Calculated properties

Compound & Space group & Case & Method & Calculated energy band gap [eV] \\
\hline
orthorhombic FePd$_{5}$Cu$_{6}$ (001) & #71 & 5.7 Å thick film & DFT-PBEsol & 0.00 \\
AuCu4Mg4 & I4/mmm & - & DFT-HSE06 & 0.00 \\
monoclinic Pt$_{5}$Cu & #12 & - & r2SCAN+SOC & 0.00 \\
Y6PSe3S2 & C2/m & (010) surface, 11.8 Å film & DFT-HSE06 & 0.00 \\
tetragonal BaPt$_{2}$Zn$_{2}$ (100) & #139 & 8.6 Å thick film & DFT-PBEsol & 0.00 \\
Ag2PdSn & P-6m2 & (11-20) surface, 9.0 Å film & DFT-HSE06 & 0.00 \\
monoclinic Nb$_{2}$Te$_{3}$ (010) & #12 & 7.3 Å thick film & DFT-HSE06 & 0.00 \\
Y2SiSe & R-3m & (11-20) surface, 12.1 Å film & mBEEF & 0.00 \\